Ge_2Si≡Ge• centre near the interface of SiO₂ on relaxed Si₀.₂₅Ge₀.₇₅(001), 0.5 Å into the Si0.25Ge0.75 from interface 2, total charge 0, reaction: Ge• + HCl → Ge-Cl + H | r²SCAN + harmonic transition-state theory (remark: one path at one site in one model; a route with other bond changes is lower; only H's modes are counted; no tunnelling; not checked against measurements) | KIE (k_H/k_D) of the forward reaction at 125 °C 4.5 | KIE (k_H/k_D) of the forward reaction at 400 °C 2.5 | KIE (k_H/k_D) of the reverse reaction at 125 °C 1.5 | KIE (k_H/k_D) of the reverse reaction at 400 °C 1.4